Formula, Case, Functional, Remark, net Bader charge of the zinc atom in the ground state [e], Atoms-in-molecules (AIM) charge on Zn with the core vacancy present and its charge counted [e]
hydroxylated (0001) slab of wurtzite ZnO (bridging OH: 5.6 nm⁻²), "surface Zn atom (bonded to 4 O, and to Cl of the adsorbate; 1.1 Å below the adsorbate-free surface's top heavy atom) beside intact adsorbed HfCl4, 0.92 nm⁻² coverage", r2SCAN on r2SCAN+rVV10 geometries, the slab has an unscreened polarization field; a bond of the surface opens, 1.30, 1.87